ordered Al<sub>2</sub>Se<sub>1.5</sub>Te<sub>1.5</sub> (space group P2/m) was studied in DFT-LDA, where its near-Fermi-level density of states (DOS, window half-width ≈ 0.2 eV) equals 0.173 states/eV per atom. HfZrTi<sub>2</sub>Cr<sub>8</sub> (space group P3m1) was studied in PET-OMat-S (machine-learned potential), where its elastic stiffness c44 equals 43.71 GPa. Within SevenNet-0 (machine-learned potential), PdAuSn<sub>8</sub> (space group C222) (remark: without LO-TO splitting) is found to have a highest optical phonon frequency at Γ of 125 1/cm. As measured, CuO (monoclinic, C2/c) has a formation enthalpy of -155.2 kJ/mol, or -0.8043 eV/atom (298 K). Within revPBE, CuO (space group P42/mmc) (remark: doubtful: it includes the strain energy of another functional's geometry) is found to have a formation energy from the elements of -0.39 eV/atom. Within DFT (PBE), BaCaZr2O6 (space group Amm2) is found to have a formation energy from the elements of -3.25 eV/atom. Within vdW-DF-cx, HfCd<sub>2</sub> (space group Fd-3m) is found to have a calculated electronic band gap of 0.00 eV. MgLi (space group R-3m) was studied in SevenNet-l3i5 (machine-learned potential), where its volume per atom equals 21.2 Å³/atom. Zn8S5Se3 (space group P3m1) (+2% uniaxial strain along [1-100], other dimensions held) was studied in PET-OMat-S (machine-learned potential), where its strain energy per atom equals 2.819 meV atom⁻¹ and its uniaxial stress σ (positive in tension) equals 2.072 GPa.